Relaxed structures from a DFT study of interstitial H near the interface of pseudomorphic In0.5Ga0.5P on GaAs(001)

They can include metastable forms and reference structures, such as a clean host or a free molecule. Learned potentials proposed many of the starting structures, and made any amorphous part.

A periodic cell (As96Ga152HIn40P96, charge -1), relaxed in HSE06:
385
Lattice="11.3359 11.3359 0 -11.3359 11.3359 0 0 0 33.8213" pbc="T T T"
Ga 0 0.001 0.643
Ga -2.834 2.835 0.612
Ga 2.833 2.835 0.611
Ga -5.669 5.67 0.644
Ga -0.001 5.669 0.644
Ga 5.667 5.668 0.644
Ga -8.503 8.503 0.611
Ga -2.836 8.503 0.611
Ga 2.833 8.502 0.614
Ga 8.502 8.503 0.612
Ga -5.669 11.337 0.643
Ga -0.002 11.337 0.645
Ga 5.667 11.337 0.646
Ga -2.835 14.17 0.612
Ga 2.833 14.172 0.613
Ga -0.001 17.005 0.644
As 1.406 1.439 2.047
As -1.407 4.23 2.048
As -4.263 7.107 2.048
As 1.405 7.106 2.049
As 7.074 7.106 2.048
As -7.075 9.899 2.047
As -1.408 9.899 2.048
As 4.261 9.898 2.049
As -4.263 12.774 2.048
As 1.405 12.775 2.049
As 7.074 12.775 2.049
As -7.075 15.566 2.047
As -1.407 15.566 2.048
As 4.261 15.568 2.049
As 1.406 18.443 2.048
As -1.406 21.234 2.048
Ga -2.835 5.669 3.443
Ga 2.834 5.668 3.443
Ga -8.502 11.337 3.443
Ga -2.835 11.337 3.444
Ga 2.833 11.337 3.443
Ga 8.502 11.336 3.443
Ga -2.834 17.004 3.443
Ga 2.833 17.005 3.444
Ga 0 2.834 3.485
Ga -5.669 8.503 3.485
Ga -0.001 8.502 3.485
Ga 5.668 8.502 3.485
Ga -5.669 14.17 3.485
Ga -0.001 14.171 3.486
Ga 5.668 14.171 3.485
Ga 0 19.839 3.485
As -4.246 4.26 4.883
As 1.422 4.259 4.883
As -1.423 7.077 4.883
As 4.246 7.076 4.882
As -9.914 9.927 4.883
As -4.247 9.927 4.884
As 1.421 9.927 4.883
As 7.091 9.927 4.883
As -7.09 12.745 4.883
As -1.423 12.746 4.883
As 4.246 12.746 4.883
As 9.914 12.745 4.883
As -4.246 15.595 4.883
As 1.421 15.596 4.883
As -1.422 18.413 4.883
As 4.246 18.414 4.884
Ga 0.001 0.001 6.305
Ga -2.834 2.834 6.3
Ga 2.834 2.834 6.302
Ga -5.668 5.669 6.305
Ga 0 5.668 6.304
Ga 5.668 5.668 6.305
Ga -8.502 8.503 6.302
Ga -2.834 8.502 6.301
Ga 2.833 8.501 6.299
Ga 8.502 8.502 6.301
Ga -5.668 11.336 6.306
Ga 0 11.336 6.304
Ga 5.669 11.337 6.303
Ga -2.835 14.17 6.301
Ga 2.834 14.171 6.301
Ga 0 17.005 6.305
As 1.417 1.418 7.722
As -1.416 4.249 7.72
As -4.252 7.087 7.721
As 1.417 7.086 7.719
As 7.084 7.087 7.72
As -7.084 9.918 7.722
As -1.416 9.918 7.721
As 4.252 9.917 7.717
As -4.252 12.755 7.722
As 1.416 12.755 7.72
As 7.085 12.754 7.719
As -7.084 15.585 7.721
As -1.417 15.586 7.72
As 4.251 15.586 7.72
As 1.416 18.423 7.721
As -1.416 21.253 7.721
Ga 0 2.834 9.142
Ga -2.833 5.667 9.141
Ga 2.834 5.668 9.141
Ga -5.668 8.502 9.143
Ga 0.001 8.502 9.14
Ga 5.667 8.503 9.139
Ga -8.502 11.336 9.144
Ga -2.834 11.336 9.142
Ga 2.836 11.334 9.138
Ga 8.503 11.337 9.141
Ga -5.668 14.17 9.143
Ga 0 14.17 9.141
Ga 5.669 14.17 9.14
Ga -2.834 17.004 9.142
Ga 2.834 17.004 9.142
Ga 0.001 19.839 9.143
As -1.416 1.419 10.558
As -4.25 4.248 10.557
As 1.417 4.249 10.559
As -7.084 7.086 10.559
As -1.414 7.085 10.557
As 4.252 7.088 10.556
As -9.919 9.918 10.56
As -4.251 9.918 10.559
As 1.419 9.916 10.556
As 7.083 9.918 10.556
As -7.084 12.755 10.56
As -1.416 12.755 10.559
As 4.253 12.752 10.555
As -4.251 15.586 10.559
As 1.416 15.585 10.558
As -1.417 18.423 10.558
Ga 0.002 0.003 11.981
Ga -2.832 2.834 11.983
Ga 2.832 2.833 11.984
Ga -5.666 5.667 11.976
Ga 0.001 5.667 11.979
Ga 5.667 5.67 11.977
Ga -8.501 8.501 11.984
Ga -2.832 8.5 11.98
Ga 2.834 8.5 11.982
Ga 8.5 8.503 11.98
Ga -5.667 11.335 11.981
Ga 0.004 11.335 11.974
Ga 5.671 11.338 11.978
Ga -2.835 14.169 11.983
Ga 2.835 14.166 11.977
Ga 0.001 17.005 11.979
As -1.42 4.258 13.397
As 4.246 4.263 13.393
As -4.243 7.074 13.394
As 1.425 7.074 13.398
As -7.089 9.926 13.396
As -1.415 9.925 13.39
As 4.247 9.928 13.393
As 9.91 9.928 13.392
As -9.914 12.746 13.4
As -4.246 12.746 13.398
As 1.422 12.745 13.395
As 7.094 12.744 13.399
As -1.423 15.596 13.397
As 4.249 15.587 13.389
As -4.246 18.413 13.396
As 1.421 18.413 13.398
Ga 0.001 2.836 14.806
Ga -2.831 5.666 14.84
Ga 2.831 5.66 14.846
Ga -5.666 8.499 14.794
Ga 0.001 8.498 14.797
Ga 5.668 8.505 14.796
Ga -8.5 11.334 14.845
Ga -2.827 11.332 14.831
Ga 2.836 11.336 14.836
Ga 8.512 11.34 14.846
Ga -5.675 14.171 14.797
Ga -0.001 14.17 14.797
Ga 5.673 14.171 14.798
Ga -2.835 17.004 14.842
Ga 2.838 16.995 14.828
Ga -0.003 19.846 14.795
As -1.392 1.431 16.242
As 1.415 4.218 16.242
As -7.07 7.088 16.216
As -1.403 7.104 16.234
As 4.262 7.109 16.228
As -4.248 9.894 16.22
As 1.409 9.898 16.229
As 7.075 9.9 16.23
As -7.084 12.789 16.229
As -1.407 12.774 16.231
As 4.264 12.774 16.231
As -4.265 15.566 16.232
As 1.406 15.566 16.23
As 7.078 15.565 16.235
As -1.407 18.445 16.231
As 1.387 21.245 16.226
Ga -5.656 5.674 17.643
Ga 0.002 5.657 17.635
Ga 5.66 5.667 17.637
Ga -5.665 11.341 17.601
Ga 0.002 11.335 17.633
Ga 5.672 11.339 17.638
Ga 0.001 17.007 17.637
Ga 2.823 19.829 17.623
Ga -2.819 2.835 17.668
Ga -2.839 8.491 17.674
Ga 2.834 8.501 17.669
Ga 8.507 8.511 17.671
Ga -11.276 11.392 17.686
Ga -8.552 14.115 17.717
Ga -2.841 14.165 17.672
Ga 2.836 14.172 17.667
P 4.18 4.334 18.946
P -7.117 9.96 18.859
P 9.869 10.019 18.948
P -1.453 4.318 18.972
P -4.19 6.998 18.978
P 1.474 7.001 18.961
P -1.47 10.003 18.955
P 4.196 10.003 18.963
P -4.201 12.665 18.963
P 1.474 12.671 18.961
P 7.146 12.671 18.963
P -1.476 15.671 18.96
P 4.195 15.671 18.959
P -4.192 18.338 18.961
P 1.475 18.339 18.956
P -9.751 12.565 19.062
In 0.062 2.778 20.317
Ga -2.823 5.659 20.392
Ga 2.835 5.663 20.402
In -5.689 8.535 20.378
In -0.001 8.5 20.366
In 5.671 8.501 20.37
Ga -2.824 11.335 20.401
Ga 2.834 11.337 20.402
Ga 8.513 11.337 20.403
In -5.667 14.195 20.357
In -0.001 14.173 20.369
In 5.672 14.173 20.367
Ga -2.834 17.004 20.407
Ga 2.836 17.003 20.403
In -0.02 19.836 20.353
Ga -8.125 10.991 20.76
H -7.062 10.054 21.703
P -4.126 4.237 21.8
P 1.522 4.243 21.793
P -1.543 7.104 21.798
P 4.126 7.106 21.8
P -4.095 9.905 21.796
P 1.542 9.9 21.799
P 7.213 9.902 21.8
P -1.541 12.778 21.799
P 4.127 12.775 21.8
P 9.798 12.791 21.787
P -4.119 15.57 21.802
P 1.539 15.568 21.8
P -1.545 18.437 21.801
P 4.116 18.433 21.796
P -7.186 12.888 21.855
P 1.46 21.186 21.858
Ga -2.831 2.838 23.224
In -5.675 5.674 23.189
In -0.006 5.671 23.192
In 5.668 5.667 23.197
Ga -2.826 8.51 23.227
Ga 2.833 8.502 23.233
Ga 8.505 8.505 23.234
In -5.711 11.312 23.157
In -0.003 11.337 23.196
In 5.671 11.338 23.196
In 11.312 11.357 23.206
Ga -2.844 14.159 23.242
Ga 2.834 14.173 23.233
In 0 17.005 23.203
Ga 2.822 19.835 23.238
Ga 2.819 2.889 23.251
P -1.534 4.261 24.635
P -4.143 7.088 24.628
P 1.527 7.081 24.636
P -1.526 9.927 24.64
P 4.138 9.927 24.634
P 9.799 9.928 24.646
P -4.145 12.724 24.627
P 1.529 12.748 24.634
P 7.201 12.749 24.633
P -9.807 12.758 24.635
P -1.534 15.59 24.634
P 4.14 15.593 24.637
P -4.138 18.416 24.635
P 4.14 4.281 24.658
P -7.214 9.927 24.654
P 1.531 18.395 24.653
In -0.002 2.837 26.048
Ga -2.841 5.675 26.043
In -5.675 8.509 26.048
In 5.668 8.503 26.048
Ga -2.836 11.345 26.048
Ga 2.833 11.338 26.05
In -5.661 14.158 26.035
In -0.003 14.17 26.049
In 5.669 14.17 26.047
In 0.001 19.833 26.046
Ga 2.834 5.683 26.063
In 0.001 8.505 26.051
Ga -8.507 11.339 26.055
Ga 8.496 11.335 26.056
Ga -2.835 17.002 26.05
Ga 2.829 16.993 26.061
P -4.141 4.26 27.468
P 1.526 4.262 27.472
P -1.533 7.082 27.468
P 4.139 7.091 27.48
P -9.815 9.926 27.473
P -4.138 9.926 27.468
P 1.53 9.927 27.472
P 7.192 9.925 27.475
P -1.527 12.748 27.474
P 4.139 12.749 27.47
P -7.2 12.755 27.469
P 9.803 12.752 27.471
P -4.142 15.589 27.466
P 1.527 15.583 27.478
P -1.533 18.416 27.47
P 4.138 18.413 27.471
Ga -2.837 2.838 28.866
Ga 2.833 2.839 28.866
In -5.67 5.669 28.902
In -0.005 5.671 28.901
In 5.668 5.667 28.899
Ga -8.505 8.503 28.863
Ga -2.836 8.505 28.866
Ga 2.833 8.509 28.875
Ga 8.499 8.501 28.868
In -5.67 11.338 28.896
In 0 11.338 28.904
In 5.664 11.337 28.906
In 11.33 11.337 28.902
Ga -2.835 14.171 28.866
Ga 2.833 14.166 28.873
In -0.002 17.004 28.901
P -1.545 4.234 30.304
P 4.124 4.235 30.303
P -4.126 7.105 30.303
P 1.54 7.106 30.304
P -7.212 9.902 30.299
P -1.543 9.901 30.303
P 4.124 9.904 30.31
P 9.789 9.901 30.305
P -9.796 12.774 30.301
P -4.127 12.772 30.301
P 1.543 12.77 30.309
P 7.209 12.774 30.304
P -1.544 15.569 30.303
P 4.125 15.568 30.305
P -4.128 18.439 30.304
P 1.541 18.44 30.302
In -0.001 2.835 31.729
Ga -2.836 5.67 31.7
Ga 2.832 5.67 31.699
In -5.67 8.504 31.728
In -0.002 8.504 31.732
In 5.668 8.502 31.733
Ga -8.503 11.337 31.696
Ga -2.836 11.337 31.697
Ga 2.833 11.337 31.706
Ga 8.499 11.337 31.7
In -5.669 14.171 31.729
In -0.002 14.171 31.731
In 5.667 14.171 31.733
Ga -2.835 17.004 31.7
Ga 2.832 17.005 31.698
In -0.001 19.838 31.729
P -4.195 4.336 33.14
P 1.472 4.336 33.139
P -1.475 7.002 33.14
P 4.193 7.002 33.14
P -9.863 10.003 33.137
P -4.196 10.003 33.138
P 1.472 10.002 33.143
P 7.14 10.003 33.141
P -7.143 12.67 33.137
P -1.475 12.67 33.139
P 4.194 12.671 33.143
P 9.861 12.671 33.139
P -4.196 15.671 33.139
P 1.472 15.671 33.139
P -1.474 18.338 33.139
P 4.193 18.339 33.138
